First-principles data

SevenNet-0+D3(BJ) (machine-learned potential) predicts that a (1 0 0) slab of BaYNO (#29) (10.7 Å thick) has a surface energy per unit area of 0.89 J/m2. DFT (r2SCAN) predicts that a (11-20) slab of RbWCl6 (#166) (14.2 Å thick) has a DOS within ~0.2 eV of E_F of 1.435 states/eV per atom.